Simulation summary

gallium antimonide, neutral point defect V_Ga, Sb-rich case, periodic cell with 32 atoms by PET-OMat-S+D3(BJ) (machine-learned potential) → defect formation energy 1.56 eV
SnGeS₄ (#88), point defect Sb_Ge, substitution level 1/10 by MACE-MPA-0+D3(BJ) (machine-learned potential) → substitution energy 1.07 eV
HfTiTe₁₀ (#38), two-dimensional crystal, 2 monolayers by DFT-PBE (remark: doubtful) → density of states within about 0.2 eV of the Fermi level 0.074 states/eV per atom
Rb₂SbCl₆, (111)-oriented slab, thickness of about 12 Å, with substitution of the outermost Rb by Cs by BLYP → density of states within about 0.2 eV of the Fermi level 0.383 states/eV per atom